Calculated properties

* baddeleyite (O2Zr), Rh on the Zr site, charge +1, spin 1, about C1 symmetry, nucleus: O with 1 Rh at 2.14 Å and 3 Zr at 2.17 to 2.45 Å, 2.14 Å from the atom with the most spin: HSE06 hybrid DFT isotropic part of the ¹⁷O hyperfine tensor -2.40 MHz, uniaxial hyperfine constant b of the oxygen-17 nucleus (A∥ = a + 2b) -3.35 MHz, ¹⁷O quadrupole coupling constant -4.56 MHz, η 0.03, integrated spin magnetization in the atom's Voronoi volume 0.029 electrons, integrated s spin density inside the atomic PAW sphere 0.001 electrons
* monoclinic HfO2 (space group P21/c), W on Hf's site next to a vacancy of O, charge -1, spin 3/2, on the O site with 3 Hf at a mean 2.08 Å, about C1 symmetry, nucleus: O with 2 Hf at 2.03 to 2.13 Å and 1 W at 2.07 Å, 2.07 Å from the atom with the most spin: DD-PBE0 on HSE06 geometries isotropic part of the ¹⁷O hyperfine tensor 1.30 MHz, uniaxial hyperfine constant b of the oxygen-17 nucleus (A∥ = a + 2b) 2.17 MHz, ¹⁷O quadrupole coupling constant -2.28 MHz, integrated spin magnetization in the atom's Voronoi volume 0.124 electrons